Computed values

formula	case	functional	remark	result
the reaction HCOOH* → COOH* + H* on Ru(0001) precovered with 5.9 CH3 per nm²	1.02 nm² cell	r2SCAN+rVV10//rev-vdW-DF2	the same calculation in rev-vdW-DF2 missed its lab check on clean surfaces' barriers	reaction barrier measured from the adsorbed reactant 0.26 eV; reverse reaction barrier with respect to separately adsorbed products 1.15 eV; ΔΔE_TS (covered − clean, each vs. gas phase) 0.41 eV
the reaction Rh(acac)(cod)* → Rh(CH3C(O)CHC(CH2)O)(cod)* + H* on Rh(211) precovered with 7.9 NH per nm²	1.78 nm² cell, acac: acetylacetonate, cod: 1,5-cyclooctadiene	optB88-vdW//rev-vdW-DF2	the same calculation in rev-vdW-DF2 missed its lab check on clean surfaces' barriers	reaction barrier measured from the adsorbed reactant 1.20 eV
the reaction Ir(cod)(Cp)* → Ir(Cp)* + cod* on Ir(211) precovered with 1.6 (Cp) per nm²	1.82 nm² cell, cod: 1,5-cyclooctadiene	RPBE//rev-vdW-DF2	an adsorbate's ring lies on the surface, and has nearly left its metal; the barrier may be far too high, as the path may not begin at the reactant's lowest pose; the path may rise further; only an estimate, as no saddle converged; the reactant is unbound in this method, so this means little	reaction barrier measured from the adsorbed reactant 1.95 eV
formation of HCO* and OH* from HCOOH* on molybdenum (110) precovered with CH₂CHCHCH₂ at an areal density of 1.8 × 10¹⁴ cm⁻²	in-plane cell area 1.12 nm²	RPBE//rev-vdW-DF2	the layer has a lower arrangement that the search missed	reaction barrier measured from the adsorbed reactant 0.17 eV; reverse reaction barrier with respect to separately adsorbed products 1.52 eV; ΔΔE_TS (covered − clean, each vs. gas phase) 0.09 eV
the reaction Ni(CH2CHCH2)(Cp)* → Ni(CH2CHCH2)* + (Cp)* on Ni/Si-terminated NiSi(111) precovered with 2.6 H per nm²	1.16 nm² cell	RPBE//rev-vdW-DF2	the layer rearranges into a higher form than its reference, and a lower one may exist; the barrier may be too high, as the path starts above the reactants' lowest state; DFT didn't follow the whole path; the reactant is unbound in this method, so this means little	reaction barrier measured from the adsorbed reactant 0.69 eV